1. KCuO2 in Cmcm, (100) surface, 11.2 Å film: DFT (PBEsol) computed band gap 0.18 eV
2. Ni3 Sc2 Si1 in P63/mmc: HSE12 computed band gap 0.00 eV
3. Cl3 K2 Tl1 in Immm: DFT (r2SCAN) computed band gap 4.37 eV
4. H1 In1 O3 S1 in P-1: DD-r2SCANH computed band gap 4.18 eV
5. Nb8 Ta1 in I4/mmm: mBEEF computed band gap 0.00 eV
6. Mo8 Nb1 W2(110) surface in C2/m, film thickness 8.3 Å: hybrid DFT (HSE06) computed band gap 0.00 eV
7. Co2 Pd1 Sc3(110) surface in P4/mmm, film thickness 6.7 Å: r2SCAN+rVV10 computed band gap 0.00 eV
8. Co3 Pt4 W2(110) surface in C2/m, film thickness 10.3 Å: hybrid DFT (HSE06) computed band gap 0.00 eV
9. Ag1 Ba1 Na1 Se4 Sn1(100) surface in I-4, film thickness 7.4 Å: mBEEF computed band gap 2.03 eV
10. Bi1 Ta1 Ti2, thin (110)-oriented layer, roughly 12 angstroms thick: hybrid DFT (HSE06) computed band gap 0.00 eV
11. SrCu3, (11-20) film, about 10 Å thick, with Au for the outermost Cu: hybrid DFT (HSE06) computed band gap 0.00 eV
12. Ge1 In4 S3(100) surface in I4/mmm, film thickness 11.2 Å: DFT (r2SCAN) computed band gap 0.00 eV
13. La2 Ni1 Pd1 Sb2(11-20) surface in P-6m2, film thickness 6.7 Å: hybrid DFT (HSE06) computed band gap 0.45 eV
14. Cu1 S2 Y1(11-20) surface in P3m1, film thickness 7.7 Å: GW (G0W0 from PBE) computed band gap 2.98 eV
15. In1 Mg2 Y3 in P-3m1: r2SCAN+SOC computed band gap 0.00 eV
16. Ag2 Au7 In2(110) surface in C2/m, film thickness 12.4 Å: HISS computed band gap 0.00 eV